Calculated properties

crystal & symmetry & measured & functional & result \\
\hline
NaCaBi & F-43m & - & r²SCAN+rVV10 & formation enthalpy -0.82 eV/atom \\
tetragonal sodium sulfide Na2S & P4_2/mnm & - & HSE06 & calculated minimum direct band gap 2.83 eV \\
orthorhombic InBi2O3I3 & Pmmn & - & r²SCAN+rVV10 & V/N 24.4 A^3/atom \\
tetragonal thallium cadmium telluride Tl4CdTe3 & I4/mcm & - & r²SCAN+rVV10 & V/N 30.5 A^3/atom \\
FeMoF6 & Imma & - & r²SCAN+U & crystal density 2.89 g/cc; energy relative to competing phases 32 meV atom⁻¹ \\
tetragonal thulium platinum boride TmPt3B & P4mm & - & PBE & formation enthalpy -0.93 eV/atom \\
NaLi2Zn3P3 & R3m & - & r²SCAN+rVV10 & formation enthalpy -0.50 eV/atom \\
trigonal sodium titanium fluoride Na2TiF6 & P-31m & - & PBEsol, harmonic & lowest non-acoustic phonon frequency at Γ using the PBEsol functional (negative values denote imaginary modes) 47 cm^-1; highest Γ-point phonon frequency without LO-TO splitting (PBEsol) 590 cm^-1; lowest cell-doubling zone-boundary phonon frequency from PBEsol (imaginary frequencies given as negative) 66 cm^-1; most negative phonon frequency (PBEsol, 0 if no imaginary modes) 0 cm^-1; maximum lattice vibrational frequency at the PBEsol level 661 cm^-1; mean vibrational frequency calculated with the PBEsol functional 267 cm^-1 \\
monoclinic CuSi2P3 & Cc & - & r2SCAN & V/N 17.8 A^3/atom \\
orthorhombic sodium zinc sulfide Na2ZnS2 & Ibam & - & HSEsol & calculated minimum direct band gap 3.50 eV; crystal density 2.83 g/cc; energy relative to competing phases 10 meV atom⁻¹ \\
Ba2GaSi3 & R32 & - & r2SCAN & crystal density 4.52 g/cc; energy relative to competing phases 56 meV atom⁻¹; crystal binding energy relative to isolated atoms 3.94 eV/atom; N(EF) 0.37 per eV per atom \\
orthorhombic ytterbium indium sulfide YbIn2S4 & Cccm & - & r2SCAN & K0 43 GPa \\
orthorhombic BiPbO2Br & Cmcm & BiPbO2Br (anti-ThCr2Si2 type): band gap 2.47 eV & r²SCANh & calculated electronic band gap 3.00 eV \\
triclinic potassium manganese oxide KMn2O5 & P-1 & - & PBE & formation enthalpy -1.60 eV/atom \\
triclinic CaSr3B8O16 & P1 & - & r2SCAN & calculated electronic band gap 6.91 eV \\
Y2CoCH2 & Immm & - & r2SCAN & maximum on-site magnetic moment 0.92 μB; μ0M 0.00 T; absolute spin polarisation at the Fermi level 0.0 %; ferromagnetic stabilization energy relative to the lowest competing magnetic order -37 meV per magnetic atom \\